Calculated properties

When the (111) CsCl-type BaS surface is calculated with r²SCAN, the γ$_{surf}$ is 0.53 J m-2.
When the (130) surface of Sr5Nb2O10 (Cmc21) is calculated with r²SCAN, the γ$_{surf}$ is 0.84 J m-2.
When the (11-20) rhombohedral barium palladium oxide Ba$_4$PdO$_6$ surface (R-3c) is calculated with r²SCAN, the γ$_{surf}$ is 0.70 J m-2.
We ran r²SCAN on the (10-3) monoclinic Sc$_6$AsS$_3$ surface (P2$_1$/m) and found that its γ$_{surf}$ is 1.10 J m-2.
When the (10-14) rhombohedral sodium platinum boride Na$_3$Pt$_7$B$_2$ surface (R-3m) is calculated with r²SCAN, the γ$_{surf}$ is 1.24 J m-2.
We ran r²SCAN on the (015) surface of Ni2Rh (Immm) and found that its γ$_{surf}$ is 2.26 J m-2.
We ran r²SCAN on the (331) cubic Zr-Ni-Pt compound ZrNi$_4$Pt surface (F-43m) and found that its γ$_{surf}$ is 2.47 J m-2.
When the (103) tetragonal Fe-Co-Al compound FeCo$_3$Al$_2$ surface (P4/mmm) is calculated with r²SCAN, the γ$_{surf}$ is 2.45 J m-2.
We ran r²SCAN on the (11-20) rhombohedral Al$_3$O$_3$N surface (R-3m) and found that its γ$_{surf}$ is 2.48 J m-2.
When the (001) surface of Rb3Ga2As2 (Immm) is calculated with LDA, the γ$_{surf}$ is 0.20 J m-2.
We ran r²SCAN on the (001) surface of BiAsO4 (I41/a) and found that its γ$_{surf}$ is 0.61 J m-2.
When the (10-12) hexagonal Sc-Al compound Sc$_2$Al surface (P6$_3$/mmc) is calculated with r²SCAN, the γ$_{surf}$ is 1.46 J m-2.
We ran r²SCAN+rVV10 on the (11-3) triclinic PdS$_2$Cl$_6$ surface (P-1) and found that its γ$_{surf}$ is 0.20 J m-2.
When the (151) orthorhombic Zr-Ir compound ZrIr surface (Cmcm) is calculated with r²SCAN, the γ$_{surf}$ is 1.90 J m-2.
When the (001) surface of MnPd4 (I4/m) is calculated with r²SCAN, the γ$_{surf}$ is 1.71 J m-2.
We ran r²SCAN on the (001) monoclinic yttrium copper silicide YCuSi$_2$ surface (C2/m) and found that its γ$_{surf}$ is 1.09 J m-2.
We ran r²SCAN on the (010) monoclinic copper manganese gallium sulfide CuMnGaS$_3$ surface (Cm) and found that its γ$_{surf}$ is 0.53 J m-2.
When the (100) surface of LiGaGe2Se6 (Cc) is calculated with r²SCAN, the γ$_{surf}$ is 0.31 J m-2.
When the (20-1) surface of Na2CuFeO4 (P2/m) is calculated with r²SCAN+U, the γ$_{surf}$ is 1.02 J m-2.
When the (311) cubic Rb$_2$HgAsBr$_6$ surface (Fm-3m) is calculated with r²SCAN+rVV10, the γ$_{surf}$ is 0.12 J m-2.
When the (021) surface of LaI2Br (Cmc21) is calculated with r²SCAN+rVV10, the γ$_{surf}$ is 0.20 J m-2.
We ran r²SCAN+rVV10 on the (010) surface of LaGaTe2 (Cmcm) and found that its γ$_{surf}$ is 0.49 J m-2.
When the (010) surface of Y2FeCo2 (Cmce) is calculated with r²SCAN, the γ$_{surf}$ is 1.26 J m-2.
When the (11-20) rhombohedral zinc aluminum oxide ZnAl$_{10}$O$_{16}$ surface (R3m) is calculated with r²SCAN, the γ$_{surf}$ is 1.88 J m-2.
We ran r²SCAN+rVV10 on the (21-31) rhombohedral ordered In$_{1.5}$Ga$_{0.5}$O$_3$ surface (R-3) and found that its γ$_{surf}$ is 1.47 J m-2.
When the (010) orthorhombic potassium zinc scandium telluride KZnScTe$_3$ surface (Cmcm) is calculated with r²SCAN, the γ$_{surf}$ is 0.21 J m-2.
When the (31-1) monoclinic In-Sn compound In$_2$Sn surface (C2/m) is calculated with r²SCAN+rVV10 (remark: perhaps lowered by a distortion), the γ$_{surf}$ is 0.47 J m-2.
When the (001) tetragonal Zr-W compound ZrW$_7$ surface (P4/mmm) is calculated with r²SCAN, the γ$_{surf}$ is 3.55 J m-2.
When the (110) tetragonal Mn-Fe-Al compound MnFeAl$_4$ surface (P4/mmm) is calculated with r²SCAN, the γ$_{surf}$ is 1.47 J m-2.
We ran r²SCAN+rVV10 on the (10-13) trigonal SnSeS surface (P3m1) and found that its γ$_{surf}$ is 0.36 J m-2.
When the (110) monoclinic barium manganese oxide BaMn$_3$O$_6$ surface (C2/m) is calculated with r²SCAN, the γ$_{surf}$ is 0.68 J m-2.
We ran r²SCAN on the (0001) trigonal thallium iron molybdenum oxide TlFeMo$_2$O$_8$ surface (P-3m1) (remark: may be polar) and found that its γ$_{surf}$ is 0.51 J m-2.